Simulation summary

## Cl3P [R-3]
r2SCAN+D4 results
average volume per atom: 30.1 Å³/atom

## CsKO4W [Cmcm]
r²SCAN results
average volume per atom: 21.9 Å³/atom

## Ti3SiC2 [P63/mmc]
PBEsol results
average linear CTE at 300 K from full quasi-harmonic PBEsol calculations: 7.0 10⁻⁶/K
PBEsol percentage of the other modes' thermal expansion cancelled at 300 K by phonons that stiffen on expansion: 0.0 %
mismatch of mean α_L(300–1000 K) with 8 × 10⁻⁶ K⁻¹ (DFT-PBEsol): 0.2 10⁻⁶/K
measured: linear thermal expansion coefficient = 8.9 10⁻⁶/K (323 to 1473 K)

## As2BaSr3 [P-3m1]
r²SCAN results
net magnetization: 0.00 Bohr magnetons per atom

## NbPbS2 [P6_3/mmc]
r2SCAN+rVV10 results
hyperbolic bandwidth: 0.39 eV
metric chroma (C*): 4
lightness L*: 69
a*: -1
CIELAB b*: -3
minimum plasma frequency over polarization directions: 2.58 eV

## Se4TaTl3 [I-43m], temperature: 600, doping: 21
r2SCAN's bands with HSE06's correction to the gap (with spin-orbit coupling) results
calculated band gap with SOC (negative for band overlap): 2.34 eV

## BaAg2SiTe4 [I222]
HSE06 results
calculated smallest direct gap: 0.18 eV

## As2BaCu6 [P4/mmm]
r2SCAN, for the best-conducting or the mean polarisation results
remark: above a zero of ε1 at 1.56 eV that is too damped to count
lowest plasmon resonance energy (max-conductivity or avg. polarization): 12.76 eV

## B2N4Sr3 [Pm-3m]
r²SCAN results
density: 3.81 g/cm³
formation energy with respect to competing phases: 7 meV/atom
atomization energy per atom: 5.38 eV/atom
measured: B2N4Sr3 (α, cubic, Im-3m): density = 3.8 g/cm³ (calculated from X-ray cell)

## BrCu-IV, temperature: 300, bands: hse06, carriers: holes, doping: 19
phonons at Γ and the response to a field (r2SCAN+rVV10) results
static dielectric constant used in AMSET: 9.4
effective POP energy: 15 meV

## BrCsF [I4/mmm]
Slack's formula on r2SCAN's elastic constants results
lattice thermal conductivity estimated with the Slack equation at 300 K: 0.6 W/m-K

## MgPd [P4/mmm]
r²SCAN results
lowest principal value of ρ_e-ph at 300 K from the r2SCAN functional: 3.50 micro-ohm cm
resistivity anisotropy ρ_max/ρ_min (r2SCAN): 1.51
Ziman resistivity ρ_e-ph at T = 77 K (r²SCAN): 0.80 micro-ohm cm
phonon-limited temperature coefficient of resistivity α (r2SCAN, 300 K): 0.36 % per K
electron transport lifetime τ_tr at 300 K (Drude model, r2SCAN): 21.6 fs
ħω_p (r²SCAN): 7.07 eV

## Nb3Ru4Sc [Im-3m]
r²SCAN results
formation energy per atom: -0.40 eV/atom

## ClI4KNa4 [I4/m]
r²SCAN results
electronic contribution to the dielectric constant: 2.99

## AuKNa [Pnma]
r2SCAN, for the best-conducting or the mean polarisation results
lowest plasmon resonance energy (max-conductivity or avg. polarization): 2.89 eV

## BaCl6Pb2 [P321]
HSE06 results
calculated E_gap: 4.14 eV